Simulation summary

Q: What does HSE06 hybrid DFT give for triclinic CsIn₂MoF₈ (P1̄)?
A: The theoretical smallest direct band-gap energy E_g,dir is 3.57 eV.

Task: estimate the HSE06 hybrid DFT result for orthorhombic Rb₄I₃Cl (Cmmm).
Answer: theoretical smallest direct band-gap energy E_g,dir 4.81 eV, theoretical energy gap including spin-orbit interaction 4.52 eV and theoretical E_g^dir (with SOC) 4.52 eV

Task: estimate the HSE06 hybrid DFT result for monoclinic LaMnTeO₆ (C2/c).
Answer: theoretical smallest direct band-gap energy E_g,dir 2.97 eV and theoretical energy gap including spin-orbit interaction 2.89 eV

Task: estimate the r2SCAN+U result for GdAg2FeO4 (P-3m1).
Answer: theoretical smallest direct band-gap energy E_g,dir 1.60 eV

Q: What does HSE06 hybrid DFT give for LiPa2O5 (C2/c)?
A: The theoretical smallest direct band-gap energy E_g,dir is 0.40 eV.

Q: What does HSE06 hybrid DFT give for BaLaAgTe3 (Cmcm)?
A: The theoretical smallest direct band-gap energy E_g,dir is 1.84 eV, the theoretical energy gap including spin-orbit interaction is 1.30 eV and the theoretical E_g^dir (with SOC) is 1.67 eV.

Task: estimate the HSE06 hybrid DFT result for monoclinic Rb₃NdBi₂Se₆ (C2/m) (remark: 4f levels left out).
Answer: theoretical smallest direct band-gap energy E_g,dir 2.60 eV

Q: What does HSE06 hybrid DFT give for orthorhombic La₄Ti₅O₂S₁₂ (Amm2)?
A: The theoretical smallest direct band-gap energy E_g,dir is 1.19 eV.

Task: estimate the HSE06 hybrid DFT result for tetragonal Cd₂SbCl (I4̄2d).
Answer: theoretical smallest direct band-gap energy E_g,dir 1.21 eV, theoretical energy gap including spin-orbit interaction 1.00 eV and theoretical E_g^dir (with SOC) 1.14 eV

Task: estimate the HSE06 hybrid DFT result for trigonal TlAl(SO₄)₂ (P3̄m1).
Answer: theoretical smallest direct band-gap energy E_g,dir 6.79 eV, theoretical energy gap including spin-orbit interaction 6.35 eV and theoretical E_g^dir (with SOC) 6.48 eV

Q: What does HSE06 hybrid DFT give for Rb3OsO5 (Cmcm)?
A: The theoretical smallest direct band-gap energy E_g,dir is 1.42 eV.

Q: What does HSE06 hybrid DFT give for triclinic C₁₆H₄F₁₀N₄ (P1̄)?
A: The theoretical smallest direct band-gap energy E_g,dir is 3.40 eV and the theoretical energy gap including spin-orbit interaction is 3.30 eV.